{"compound": "glassy InGaZnO4", "system": "O atom (bonded to 2 In and 1 Ga; 3.76 Å from the defect) at interstitial H (charge -1; as a hydroxyl; nearest metals In at 2.6 Å, Zn at 2.6 Å, Ga at 2.7 Å, Ga at 2.8 Å and In at 3.0 Å)", "method": "HSE06 on r2SCAN geometries", "remark": "such values missed their lab check; a learned potential made the glass; metals trap two of the electrons, and in HSE06 such forms are almost never as stable as charge +1; includes a lasting rearrangement of the glass", "¹⁷O NMR quadrupolar coupling parameter C_Q [MHz]": -5.19}